Simulation summary

[hybrid DFT (HSE06)] Ni-Ag-Cu compound NiAgCu₂ (I4/mmm, No. 139), (100) surface, 9.3 Å slab: density of states within about 0.2 eV of the Fermi level = 0.265 states/eV per atom
[r2SCAN+SOC] TaW4Mo4 (I4/mmm), (100) surface, 4.7 Å film: density of states within about 0.2 eV of the Fermi level = 1.699 states/eV per atom
[DFT-PBEsol] Pd-Au-Sn compound PdAu₃Sn₆ (P2₁/c, No. 14), (001) surface, 14.4 Å slab: density of states within about 0.2 eV of the Fermi level = 0.419 states/eV per atom
[DFT-PBEsol] barium copper silicide (BaCu₂Si) (P6₃/mmc, No. 194): density of states within about 0.2 eV of the Fermi level = 0.394 states/eV per atom, shear modulus (Hill average) = 30.03 GPa, Young's modulus (Hill average) = 78.17 GPa, elastic constant C11 = 161.7 GPa, elastic constant C12 = 52.29 GPa, elastic constant C13 = 19.65 GPa
[HSEsol] Ru-Co compound Ru₂Co (P6̄m2, No. 187), (112̄0) surface, 4.0 Å slab: density of states within about 0.2 eV of the Fermi level = 0.381 states/eV per atom, spin polarisation near the Fermi level = 18.16 %, largest spin moment on one atom = 2.229 μB
[DFT-PBEsol] Ta-Ni-Ga compound TaNiGa (P6̄2m, No. 189), (101̄0) surface, 10.9 Å slab: density of states within about 0.2 eV of the Fermi level = 0.798 states/eV per atom
[DFT-PBEsol] rhodium zinc germanide (Rh₂ZnGe) (Fm3̄m, No. 225), (110) surface, 10.6 Å slab: density of states within about 0.2 eV of the Fermi level = 0.381 states/eV per atom
[DFT (LDA)] hafnium niobium silicide (HfNb₂Si₂) (P4/mbm, No. 127), (100) surface, 10.2 Å slab: density of states within about 0.2 eV of the Fermi level = 0.809 states/eV per atom
[PBEsol+D3(BJ)] ytterbium gold silicide (YbAu₂Si₂) (I4/mmm, No. 139) (remark: doubtful): density of states within about 0.2 eV of the Fermi level = 0.258 states/eV per atom
[rev-vdW-DF2] Mg-In-Bi compound Mg₂InBi (Pmmn, No. 59), (100) surface, 8.0 Å slab (remark: doubtful): density of states within about 0.2 eV of the Fermi level = 0.416 states/eV per atom
[DFT (r2SCAN)] Ba-Sn-Bi compound BaSnBi₂ (Cmcm, No. 63), (110) surface, 9.0 Å slab: density of states within about 0.2 eV of the Fermi level = 0.574 states/eV per atom
[DFT (r2SCAN)] Ta3W, (110) film, about 9 Å thick: density of states within about 0.2 eV of the Fermi level = 1.014 states/eV per atom
[hybrid DFT (HSE06)] Sc2RuPd (P4/mmm): density of states within about 0.2 eV of the Fermi level = 0.268 states/eV per atom, mean Fermi velocity = 5.654 10⁵ m/s
[r2SCAN+rVV10] CoSn2 (I4/mcm): density of states within about 0.2 eV of the Fermi level = 0.438 states/eV per atom
[HISS] Pd-Au-Ag compound Pd₂Au₅Ag₂ (C2/m, No. 12): density of states within about 0.2 eV of the Fermi level = 0.242 states/eV per atom
[v2-sregTM] Pt-Ni-Ga compound Pt₄NiGa (Cmmm, No. 65): density of states within about 0.2 eV of the Fermi level = 0.677 states/eV per atom, spin polarisation near the Fermi level = -26.62 %, largest spin moment on one atom = 0.789 μB
[optB88-vdW] Ta2WGe3Si3 (C2), (001) surface, 19.8 Å film: density of states within about 0.2 eV of the Fermi level = 0.462 states/eV per atom
[DFT (r2SCAN)] Sc-Ag-Zn compound ScAgZn₂ (Fm3̄m, No. 225), (110) surface, 9.0 Å slab: density of states within about 0.2 eV of the Fermi level = 0.373 states/eV per atom
[mBEEF] Ba-Sr-Ca compound BaSr₄Ca (P4/mmm, No. 123): density of states within about 0.2 eV of the Fermi level = 1.209 states/eV per atom
[DFT (LDA)] Y2Ni2Ga (Immm), (010) surface, 13.2 Å film: density of states within about 0.2 eV of the Fermi level = 0.841 states/eV per atom
[HSE12] Hf-Pd-Zn compound HfPd₆Zn₅ (Cmmm, No. 65), (010) surface, 6.0 Å slab: density of states within about 0.2 eV of the Fermi level = 0.477 states/eV per atom
[N12] Ru-Fe-Ga compound Ru₄FeGa₅ (P4/mmm, No. 123): density of states within about 0.2 eV of the Fermi level = 0.922 states/eV per atom, spin polarisation near the Fermi level = -18.88 %, largest spin moment on one atom = 0.999 μB
[HLE17] La-Rh-Bi compound La₂Rh₂Bi (P4/mbm, No. 127), (100) surface, 3.8 Å slab (remark: doubtful): density of states within about 0.2 eV of the Fermi level = 0.778 states/eV per atom
[DFT-PBEsol] V-Co compound VCo₅ (Cmmm, No. 65), (100) surface, 8.7 Å slab (remark: doubtful): density of states within about 0.2 eV of the Fermi level = 1.320 states/eV per atom, spin polarisation near the Fermi level = -54.90 %, largest spin moment on one atom = 1.706 μB